DFT results

formula & space group & case & theory & remark & result & expt. \\
\hline
tetragonal Ga5In2Sb7 & I-4m2, #119 & Zn-on-Ga substitution (site 1 of 3), 1 in 10 & r²SCAN & - & a-axis length 4.396 Å; c 44.16 Å; doped-site bond distance d_avg, averaged over the 4 nearest neighbours 2.639 Å; relative change in volume per atom -0.407 % & - \\
tetragonal AgAu4Ba2Si3 & P-4m2, #115 & neutral Ba monovacancy, 30-atom cell & HSE06 & - & density of states within about 0.4 eV of the Fermi energy 0.353 states/eV per atom & - \\
triclinic Al3Ga3InSb7 & P1, #1 & neutral Al monovacancy (site 3 of 3), 28-atom cell, from the pure elements & LDA & doubtful & formation enthalpy 2.29 eV & - \\
trigonal Sn2Ga3PtCa3 & P31m, #157 & neutral Sn monovacancy, 27-atom cell & r²SCAN & - & average displacement of first-nearest-neighbor atoms away from the defect site -0.058 Å; maximum host-atom displacement 0.161 Å & - \\
PtSn2Nb2S10 & Cm & sheet, 2 layers & HSE06+D3(BJ) & doubtful & IP 6.02 eV & - \\
MgPbSnS3 & P3m1 & (11-20) surface, 9.9 Å film & GGA-PBEsol & - & calculated lowest direct bandgap 0.662 eV & - \\
trigonal PtHf2S4Se2 & P3m1, #156 & - & PET-OMat-S+D3(BJ) (machine-learned potential) & - & bulk modulus B0 43 GPa & - \\
tetragonal InHg2AgTe4 & I-42m, #121 & I-on-Te substitution, 1 in 16 & r²SCAN & - & a-axis length 6.618 Å; c 12.97 Å; doped-site bond distance d_avg, averaged over the 4 nearest neighbours 3.149 Å; relative change in volume per atom 1.812 % & - \\
In2AsSb & P4/nmm & - & LDA & - & density of states within about 0.4 eV of the Fermi energy 0.389 states/eV per atom & - \\
monoclinic SnGe4C & Cm, #8 & - & GGA-PBEsol & - & density of states within about 0.2 eV of the Fermi energy 0.110 states/eV per atom; Voigt–Reuss–Hill shear modulus 49.37 GPa; VRH Young's modulus 122.5 GPa; polycrystalline Poisson's ratio ν (Hill average) 0.241; empirically predicted hardness HV 7.455 GPa; longitudinal sound velocity vl (polycrystalline) 5.005 km s⁻¹ & - \\
triclinic Nb2AlLuO8 & P1, #1 & Ti-on-Nb substitution (6-fold site), 1 in 6 & DD-PBE0 & - & calculated max. energy gap near EF 3.770 eV; calculated gap between the highest occupied and lowest unoccupied levels 3.770 eV; total spin magnetic moment of the cell 1 Bohr magnetons; largest local magnetic moment (spin contribution) 0.823 Bohr magnetons & - \\
orthorhombic Al7P3As3Sb & Imm2, #44 & neutral As monovacancy (site 3 of 3), 28-atom cell & RS-DDH & doubtful & total spin magnetic moment of the cell 0.000 Bohr magnetons; largest local magnetic moment (spin contribution) 0.000 Bohr magnetons & - \\
orthorhombic ordered Si0.5Ge0.25Sn0.25 & Fmm2, #42 & (010) surface plane, 4.8 Å film, hydrogen-capped & HSE06 & - & IP 5.19 eV & - \\
tetragonal NiCo14Ir & P4/mmm, #123 & neutral Co monovacancy (site 5 of 5), 32-atom cell, from the pure elements & r²SCAN & - & formation enthalpy 1.78 eV & - \\
triclinic ordered MgAs0.5P3.5 & P1, #1 & - & r2SCAN+rVV10 & - & energy at which optical absorption first reaches 10 per micrometre 2.385 eV; power reflection coefficient at 589 nm 32.26 %; optical constant n at 589 nm 3.602; k (589 nm) 0.305; optical constant n at 193 nm 2.103; k (193 nm) 2.695 & - \\
double perovskite NiMnSc2O6 & - & (010) surface plane, 10.7 Å film & HISS & not the ground state & largest local magnetic moment (spin contribution) 2.793 Bohr magnetons & - \\
monoclinic bismuth oxyselenide & C2/c, #15 & (100) surface plane, 8.3 Å film & HSE06 & - & calculated band gap Eg 2.51 eV & - \\
trigonal Cu4NiPtCo2 & P3m1, #156 & (11-20) surface plane, 3.8 Å film & EAM (force field) & - & specific surface energy 2.12 J/m² & - \\
CoIn6 & P4/mmm & - & r²SCAN & - & density of states within about 0.4 eV of the Fermi energy 0.551 states/eV per atom & - \\
orthorhombic Rh3ScY2 & Cmmm, #65 & - & PET-OMat-S (machine-learned potential) & without LO-TO splitting & highest phonon wavenumber at q = 0 (without LO–TO splitting) 228 cm-1 & - \\
full-Heusler GaCo2V & - & Ir-on-Co substitution, 25% Ir & GGA-PBEsol & - & density of states within about 0.4 eV of the Fermi energy 0.744 states/eV per atom; spin polarisation near the Fermi level 48.83 %; total spin magnetic moment of the cell 3.989 Bohr magnetons; largest local magnetic moment (spin contribution) 1.156 Bohr magnetons & - \\
monoclinic Pt7Rh3 & C2/m, #12 & (100) surface plane, 20.6 Å film & HSE06 & doubtful: it includes the strain energy of another functional's geometry & specific surface energy 2.12 J/m² & - \\
tetragonal NiCuZr4 & I422, #97 & - & LDA & - & density of states within about 0.4 eV of the Fermi energy 1.091 states/eV per atom & - \\
BaYPt2 & P4/mmm & (110) surface, 7.5 Å film & r²SCAN & doubtful & density of states within about 0.2 eV of the Fermi energy 0.546 states/eV per atom & - \\
monoclinic ferrous pyrophosphate & P2_1/c, #14 & - & HSE06 & - & magnetic moment per atom 0.73 μ_B/atom & - \\
MnIr2Al4 & - & (0001) film, about 13 Å thick (on the ordered crystal's own axes), with In for the outermost Al & HSE06 & - & density of states within about 0.2 eV of the Fermi energy 0.321 states/eV per atom; spin polarisation near the Fermi level -41.98 %; largest local magnetic moment (spin contribution) 3.938 Bohr magnetons & - \\
orthorhombic NiCo2Ru3WTi & I2_12_12_1, #24 & - & r²SCAN & - & density of states within about 0.4 eV of the Fermi energy 0.926 states/eV per atom; mixing energy relative to TiWRu3Co3 and TiWRu3Ni3 in the P-4m2 structure -3.198 meV atom⁻¹ & - \\
monoclinic zirconium silicate & C2/c, #15 & - & HSEsol & - & calculated band gap Eg 5.91 eV & ZrSiO4 (body-centred tetragonal, I41/amd): band gap 6.5 eV (approximate experimental value) \\
monoclinic TaZr2HfSe8 & C2/m, #12 & Sb-on-Se substitution (site 4 of 4), 1 in 16 & r2SCAN+D3(BJ)-ATM & - & density of states within about 0.4 eV of the Fermi energy 0.342 states/eV per atom & - \\
orthorhombic Ga5Co6Hf & Cmmm, #65 & - & GGA-PBEsol & without LO-TO splitting & highest phonon wavenumber at q = 0 (without LO–TO splitting) 271 cm-1 & - \\
LaZr8 & I4/mmm & - & PET-OMAD-S (machine-learned potential) & - & bulk modulus B0 74 GPa & - \\
orthorhombic Ni4Nb & Imma, #74 & - & GGA-PBEsol & - & ΔEf -0.22 eV atom⁻¹ & - \\